Simulation summary

Crystal, Space group, Method, Result
NbAu2, P6/mmm, r2SCAN, density 15.66 g/cm³; cohesive energy 4.59 eV/atom; states at Fermi level 0.277 per eV per atom
NaLiMnSe2, P3m1, r2SCAN, density 3.71 g/cm³; energy above competing phases -16 meV/atom; cohesive energy 3.42 eV/atom